First-principles data

formula  symmetry  method  average volume per atom [Å³ per atom]
AgInGa<sub>4</sub>  C2/m  r2SCAN meta-GGA  19.5